Computed values

[HISS] ordered Hf0.5Zr0.5O2 (Pc, no. 7), tantalum replacing hafnium next to an interstitial hydrogen atom, spin magnetic moments of 1 and 0 μB in charge states -1 and -2, respectively, metastable in charge state -1 (remark: a lower electronic state was found; the host also self-traps holes; such values missed their lab check): vertical photoluminescence energy for hole capture at charge -2 = 4.20 eV